{"formula": "Mo-Pd compound MoPd8", "sg": "I4/mmm, #139", "xc": "r²SCAN", "total magnetic moment per atom [μB/atom]": 0.00}
{"formula": "UGeTe4", "sg": "Cmc21, #36", "xc": "r²SCAN", "total magnetic moment per atom [μB/atom]": 0.00}
{"formula": "NiAs-type IrSb", "xc": "r2SCAN+rVV10", "total magnetic moment per atom [μB/atom]": 0.00}
{"formula": "Sm3Cu4Ge4", "sg": "Immm", "xc": "r²SCAN", "remark": "4f moments left out", "total magnetic moment per atom [μB/atom]": 0.00}
{"formula": "CsMoO2F3", "sg": "Imma, #74", "xc": "HSE", "total magnetic moment per atom [μB/atom]": 0.00}
{"formula": "NaDyO2", "sg": "C2/c", "xc": "r²SCAN", "remark": "4f moments left out", "total magnetic moment per atom [μB/atom]": 0.00}
{"formula": "scandium aluminum nitride (ScAlN2)", "sg": "Pna21, #33", "xc": "r²SCAN", "total magnetic moment per atom [μB/atom]": 0.00}
{"formula": "Sr3Tm2Ge3O12", "sg": "Ia-3d", "xc": "r²SCAN", "remark": "4f moments left out", "total magnetic moment per atom [μB/atom]": 0.00}
{"formula": "MnAs2O6", "sg": "P-31m, #162", "xc": "r²SCAN", "total magnetic moment per atom [μB/atom]": 0.00}
{"formula": "Na-Zn-Sn compound Na2ZnSn3", "sg": "Cm, #8", "xc": "r²SCAN", "total magnetic moment per atom [μB/atom]": 0.00}
{"formula": "silver mercury tin selenide (Ag2HgSnSe4)", "sg": "I-4, #82", "xc": "optB86b-vdW", "total magnetic moment per atom [μB/atom]": 0.00}
{"formula": "Pb2TeS", "sg": "R-3m", "xc": "HSE", "total magnetic moment per atom [μB/atom]": 0.00}
{"formula": "manganese iron tantalum oxide (Mn2FeTaO6)", "sg": "R3, #146", "xc": "r2SCAN+U", "total magnetic moment per atom [μB/atom]": 0.50}
{"formula": "Nd-Cd compound NdCd6", "sg": "P4/mmm, #123", "xc": "r²SCAN", "remark": "4f moments left out", "total magnetic moment per atom [μB/atom]": 0.00}
{"formula": "YScO2(O2)", "sg": "Cm, #8", "xc": "r²SCAN", "total magnetic moment per atom [μB/atom]": 0.00}
{"formula": "gadolinium cobalt zinc boride (GdCo3ZnB)", "sg": "P6/mmm, #191", "xc": "r²SCAN", "total magnetic moment per atom [μB/atom]": 0.81}
{"formula": "Y2VO5", "sg": "C2/c", "xc": "r2SCAN+U", "remark": "the magnetic order is undecided", "total magnetic moment per atom [μB/atom]": 0.12}
{"formula": "Pt2Sc2O7", "sg": "Fd-3m", "xc": "r²SCAN", "total magnetic moment per atom [μB/atom]": 0.00}
{"formula": "K2CuBr3", "sg": "Pnma", "xc": "HSE", "total magnetic moment per atom [μB/atom]": 0.00}
{"formula": "copper magnesium gallium telluride (CuMgGaTe3)", "sg": "C2221, #20", "xc": "r2SCAN+rVV10", "total magnetic moment per atom [μB/atom]": 0.00}
{"formula": "Zr3CBi", "sg": "Cmcm, #63", "xc": "r²SCAN", "total magnetic moment per atom [μB/atom]": 0.00}
{"formula": "Ag2SiF6 (silver fluorosilicate)", "sg": "C2/m, #12", "xc": "r²SCAN", "total magnetic moment per atom [μB/atom]": 0.00}
{"formula": "Cu3AsS4", "sg": "I-42m, #121", "xc": "r2SCAN+rVV10", "total magnetic moment per atom [μB/atom]": 0.00}
{"formula": "Co (cobalt metal)", "sg": "P4132, #213", "xc": "r²SCAN", "total magnetic moment per atom [μB/atom]": 1.81, "lab value": "Co (hexagonal, P63/mmc): saturation moment per atom 1.71 μB (low temperature)"}
{"formula": "zirconium zinc carbide (Zr3ZnC)", "sg": "Cmcm, #63", "xc": "r²SCAN", "total magnetic moment per atom [μB/atom]": 0.00}
{"formula": "TlSe-type TlInS2", "sg": "I4/mcm", "xc": "r²SCAN", "total magnetic moment per atom [μB/atom]": 0.00}
{"formula": "CaGe4O9", "sg": "C2, #5", "xc": "r2SCAN+rVV10", "total magnetic moment per atom [μB/atom]": 0.00}
{"formula": "In3AsS2", "sg": "Immm", "xc": "r²SCAN", "total magnetic moment per atom [μB/atom]": 0.00}
{"formula": "Pb3Zn3(TeO6)(PO4)2", "sg": "P321", "xc": "HSE", "total magnetic moment per atom [μB/atom]": 0.00}
{"formula": "CdBe3Te4", "sg": "P-43m", "xc": "r²SCAN", "total magnetic moment per atom [μB/atom]": 0.00}
{"formula": "potassium iron sulfide (KFe2S3)", "sg": "Cmcm, #63", "xc": "r²SCAN", "total magnetic moment per atom [μB/atom]": 0.00}
{"formula": "tantalum palladium sulfide (Ta2PdS6)", "sg": "C2/m, #12", "xc": "vdW-DF3-opt2", "total magnetic moment per atom [μB/atom]": 0.00}